DFT results

reidite (ZrSiO4) in I41/a, +1.5% biaxial strain in the (110) plane / rigid-ion Morse (force field) / E_strain 6.626 meV per atom / average in-plane stress (tensile positive) 6.923 GPa
La₆AgAuO₁₂ in C2/m, no. 12, (001)-plane biaxial strain: -3% / PBEsol (remark: doubtful: two programs disagree under PBEsol) / E_strain 23.47 meV per atom
As₂S₂Se in R3m, no. 160, (0001)-plane biaxial strain: +1% / rev-vdW-DF2 / E_strain 1.669 meV per atom / average in-plane stress (tensile positive) 1.276 GPa
CaInAlSe₄ in I4̄, no. 82, (100)-plane biaxial strain: -1% / OFR2 / E_strain 1.066 meV per atom / average in-plane stress (tensile positive) -0.508 GPa